First-principles data

According to PBE+D3(BJ), an isolated sheet of gallium(II) telluride has a hole mass (harmonic mean over directions) of 2.155 m_e.
At the DFT-LDA level, GeBiSbSe4 in R3m (+1.5% biaxial strain in the (0001) plane, other dimensions held) shows a mean distance to the nearest neighbour of 2.768 Å, a shortest distance from Se to its first shell of neighbours of 2.670 Å and a longest distance from Se to its first shell of neighbours of 3.047 Å.
At the HSE06 hybrid DFT level, NaNbSeS in P-6m2 (-2.25% uniaxial strain along [0001], other dimensions held) (remark: doubtful: the step to a band edge, which was taken from another method's bands, may not hold here) shows a calculated band gap of 1.13 eV.
According to r2SCAN meta-GGA, HfTiN2Cl2 in Pmm2 (remark: doubtful) has a hole mass (harmonic mean over directions) of 0.438 m_e.
At the LDA (VWN) level, HfTiSi2 in Pmc21, no. 26 (ε = +2.4% along [100], all other strain components zero) shows a density of states within about 0.2 eV of the Fermi level of 0.273 states/eV per atom.
According to MACE-MPA-0 (machine-learned potential), Ag6O2ClI in P4/mmm has a bulk modulus of 63 GPa.
According to PBE+D3(BJ), Hg3Sb in Pmmm, no. 47 (at 8 gigapascals) has a density of states within about 0.2 eV of the Fermi level of 0.430 states/eV per atom and a mean Fermi velocity of 9.558 10⁵ m/s.
At the LAK level, InAl7N8 in P3m1, no. 156 (lattice fixed to that of GaAl7N8) shows a hole mass (harmonic mean over directions) of 0.906 m_e.